Simulation summary

| formula | system | method | remark | result |
|---|---|---|---|---|
| perovskite SrTiO3 with 1 Zr for Ti in 4 formula units | (111) film at +2% biaxial strain, space group P1, pseudocubic axes a ≤ b ≤ c | PBEsol on r2SCAN+rVV10 geometries | not checked against measurements; for one orientation of the dopants | average Born effective charge of Ti along the a axis 6.27 e; average Ti Born charge Z* parallel to b 6.35 e; average Born effective charge of Ti along the c axis 6.00 e; average Born effective charge of O along the a axis -2.95 e; average O Born charge Z* parallel to b -2.97 e; average Born effective charge of O along the c axis -2.90 e |
| a (110) superlattice of rutile TiO2 and SiO2 | 2 and 1 cation planes in turn, stress-free, space group Cmcm, the ideal rutile cell's axes a ≤ b | PBEsol on r2SCAN+rVV10 geometries | not checked against measurements; functionals give different space groups; one mode may be slightly unstable | average Born effective charge of Ti along the a axis 5.50 e; average Ti Born charge Z* parallel to b 5.50 e; average Born effective charge of Ti along the c axis 7.66 e; average Born effective charge of Si along the a axis 4.72 e; average Si Born charge Z* parallel to b 4.72 e; average Born effective charge of Si along the c axis 4.25 e |
| anatase TiO2 with 2 La for Ti and 1 W for Ti in 8 formula units | lowest arrangement found, stress-free, space group P1, the ideal anatase cell's axes a ≤ b | PBEsol on r2SCAN+rVV10 geometries | not checked against measurements; the anatase cell is probably only metastable; the anatase cell is partly reconstructed | average Born effective charge of Ti along the a axis 5.81 e; average Ti Born charge Z* parallel to b 5.58 e; average Born effective charge of Ti along the c axis 4.51 e; average Born effective charge of La along the a axis 4.43 e; average La Born charge Z* parallel to b 4.97 e; average Born effective charge of La along the c axis 4.88 e |
| anatase TiO2 with 1 Y for Ti and 1 F for O in 8 formula units | lowest arrangement found, stress-free, space group Cm, the ideal anatase cell's axes a ≤ b | PBEsol on r2SCAN+rVV10 geometries | not checked against measurements; functionals give different space groups | average Born effective charge of Ti along the a axis 6.07 e; average Ti Born charge Z* parallel to b 6.46 e; average Born effective charge of Ti along the c axis 5.53 e; average Born effective charge of Y along the a axis 3.52 e; average Y Born charge Z* parallel to b 4.29 e; average Born effective charge of Y along the c axis 4.32 e |